First-principles data

formula; symmetry; theory; result
monoclinic RhPdGa2; #12; r2SCAN; "number of 4p electrons per gallium atom in filled states 2.1; centroid of the occupied Ga 4p PDOS (E_F = 0) -4.62 eV"
monoclinic YCr4Cm3O12; #6; r2SCAN+U; "number of 4d electrons per yttrium atom in filled states 1.1; centroid of the occupied Y 4d PDOS (E_VBM = 0) -3.78 eV; number of 3d electrons per chromium atom in filled states 4.1; centroid of the occupied Cr 3d PDOS (E_VBM = 0) -2.40 eV; Cm 6d PDOS per atom integrated over occupied states 1.2; ε_6d − E_VBM (Cm, occupied states) -3.85 eV"
orthorhombic Cs2KHgBr5; #36; r2SCAN+rVV10; "number of 4p electrons per bromine atom in filled states 5.7; centroid of the occupied Br 4p PDOS (E_VBM = 0) -0.92 eV"
w-BN; P63mc; r2SCAN; "number of 2p electrons per boron atom in filled states 1.3; centroid of the occupied B 2p PDOS (E_VBM = 0) -5.18 eV; number of 2p electrons per nitrogen atom in filled states 4.1; centroid of the occupied N 2p PDOS (E_VBM = 0) -5.10 eV"
monoclinic ordered PdSn0.5Ge0.5; #14; r2SCAN; "number of 4s electrons per germanium atom in filled states 1.5; centroid of the occupied Ge 4s PDOS (E_F = 0) -8.93 eV; number of 4p electrons per germanium atom in filled states 2.6; centroid of the occupied Ge 4p PDOS (E_F = 0) -3.86 eV"
Mg14HfSn; Amm2; r2SCAN; "number of 5d electrons per hafnium atom in filled states 3.8; centroid of the occupied Hf 5d PDOS (E_F = 0) -1.46 eV; number of 5s electrons per tin atom in filled states 1.7; centroid of the occupied Sn 5s PDOS (E_F = 0) -7.82 eV; number of 5p electrons per tin atom in filled states 3.9; centroid of the occupied Sn 5p PDOS (E_F = 0) -3.12 eV"
CdSb2O6; P-31m; r2SCAN; "number of 2p electrons per oxygen atom in filled states 5.1; centroid of the occupied O 2p PDOS (E_VBM = 0) -2.09 eV"
rhombohedral La2Pt6ZnB; #166; r2SCAN; "number of 5d electrons per lanthanum atom in filled states 2.1; centroid of the occupied La 5d PDOS (E_F = 0) -3.25 eV; number of 4f electrons per lanthanum atom in filled states 0.2; centroid of the occupied La 4f PDOS (E_F = 0) -2.56 eV; number of 5d electrons per platinum atom in filled states 9.0; centroid of the occupied Pt 5d PDOS (E_F = 0) -3.39 eV"
tetragonal Rb2YbI4; #139; r2SCAN+rVV10; "number of 4p electrons per rubidium atom in filled states 6.0; centroid of the occupied Rb 4p PDOS (E_VBM = 0) -13.23 eV; number of 5d electrons per ytterbium atom in filled states 1.7; number of 4f electrons per ytterbium atom in filled states 14; centroid of the occupied Yb 4f PDOS (E_VBM = 0) -0.07 eV; number of 5p electrons per iodine atom in filled states 5.5"
orthorhombic Mo2Rh6Pt; #69; r2SCAN; "number of 4d electrons per molybdenum atom in filled states 5.0; centroid of the occupied Mo 4d PDOS (E_F = 0) -3.16 eV; number of 4d electrons per rhodium atom in filled states 8.2; centroid of the occupied Rh 4d PDOS (E_F = 0) -2.92 eV; number of 5d electrons per platinum atom in filled states 8.8; centroid of the occupied Pt 5d PDOS (E_F = 0) -4.36 eV"
trigonal RbCaUI6; #163; r2SCAN+U; "number of 4p electrons per rubidium atom in filled states 6.0; centroid of the occupied Rb 4p PDOS (E_VBM = 0) -11.22 eV; number of 6d electrons per uranium atom in filled states 1.8; number of 5f electrons per uranium atom in filled states 3.2; centroid of the occupied U 5f PDOS (E_VBM = 0) -0.07 eV; number of 5p electrons per iodine atom in filled states 5.5"
CsHgZnCl5; C2/c; r2SCAN+rVV10; "number of 5p electrons per cesium atom in filled states 6.0; centroid of the occupied Cs 5p PDOS (E_VBM = 0) -5.83 eV; number of 5d electrons per mercury atom in filled states 10; centroid of the occupied Hg 5d PDOS (E_VBM = 0) -5.23 eV; number of 3d electrons per zinc atom in filled states 10; centroid of the occupied Zn 3d PDOS (E_VBM = 0) -4.90 eV"
cubic AgNi5Te8; #216; r2SCAN; "number of 5p electrons per tellurium atom in filled states 4.3; centroid of the occupied Te 5p PDOS (E_F = 0) -3.72 eV"
cubic Cs2NaGdAt6; #225; r2SCAN+rVV10; "number of 6p electrons per astatine atom in filled states 5.5; centroid of the occupied At 6p PDOS (E_VBM = 0) -1.28 eV"
orthorhombic ordered In0.5Ga0.5PS4; #16; r2SCAN+rVV10; "number of 5s electrons per indium atom in filled states 0.9; centroid of the occupied In 5s PDOS (E_VBM = 0) -6.08 eV; number of 5p electrons per indium atom in filled states 1.5; number of 4s electrons per gallium atom in filled states 0.9; centroid of the occupied Ga 4s PDOS (E_VBM = 0) -7.31 eV; number of 4p electrons per gallium atom in filled states 1.6"
Rb4U3PuSe8; R-3m; r2SCAN+rVV10; "number of 5f electrons per plutonium atom in filled states 5.4; centroid of the occupied Pu 5f PDOS (E_F = 0) -1.14 eV; number of 4p electrons per selenium atom in filled states 4.7; centroid of the occupied Se 4p PDOS (E_F = 0) -3.43 eV"
tetragonal TaNiPdPt; #119; r2SCAN; "number of 5d electrons per platinum atom in filled states 8.9; centroid of the occupied Pt 5d PDOS (E_F = 0) -4.18 eV"
orthorhombic Sb2O5; #63; r2SCAN; "number of 5s electrons per antimony atom in filled states 0.7; centroid of the occupied Sb 5s PDOS (E_VBM = 0) -8.84 eV; number of 5p electrons per antimony atom in filled states 1.1; centroid of the occupied Sb 5p PDOS (E_VBM = 0) -5.24 eV; number of 2p electrons per oxygen atom in filled states 5.0; centroid of the occupied O 2p PDOS (E_VBM = 0) -3.08 eV"
monoclinic C2H6FeO6; #14; r2SCAN+U+rVV10; "number of 3d electrons per iron atom in filled states 6.2; centroid of the occupied Fe 3d PDOS (E_VBM = 0) -3.14 eV; number of 1s electrons per hydrogen atom in filled states 0.5; centroid of the occupied H 1s PDOS (E_VBM = 0) -8.02 eV; number of 2p electrons per carbon atom in filled states 2.0; centroid of the occupied C 2p PDOS (E_VBM = 0) -7.76 eV"
hexagonal Th6TcPb2; #189; r2SCAN; "number of 6d electrons per thorium atom in filled states 2.9; centroid of the occupied Th 6d PDOS (E_F = 0) -1.63 eV; number of 5f electrons per thorium atom in filled states 0.4; centroid of the occupied Th 5f PDOS (E_F = 0) -1.14 eV; number of 4d electrons per technetium atom in filled states 6.2; centroid of the occupied Tc 4d PDOS (E_F = 0) -1.95 eV"
C11H9ClN2O2; P-1; r2SCAN+rVV10; "number of 2p electrons per nitrogen atom in filled states 3.6; centroid of the occupied N 2p PDOS (E_VBM = 0) -4.56 eV; number of 3p electrons per chlorine atom in filled states 5.1; centroid of the occupied Cl 3p PDOS (E_VBM = 0) -3.25 eV"
CsMgAsO4; R-3; r2SCAN; "number of 2p electrons per oxygen atom in filled states 5.2; centroid of the occupied O 2p PDOS (E_VBM = 0) -1.80 eV"
orthorhombic Ca3Ag2Au2; #65; r2SCAN; "number of 4d electrons per silver atom in filled states 9.9; centroid of the occupied Ag 4d PDOS (E_F = 0) -4.82 eV; number of 5d electrons per gold atom in filled states 9.8; centroid of the occupied Au 5d PDOS (E_F = 0) -4.87 eV"
orthorhombic Co3Rh5; #65; r2SCAN; "number of 3d electrons per cobalt atom in filled states 7.6; centroid of the occupied Co 3d PDOS (E_F = 0) -3.02 eV; number of 4d electrons per rhodium atom in filled states 8.3; centroid of the occupied Rh 4d PDOS (E_F = 0) -2.99 eV"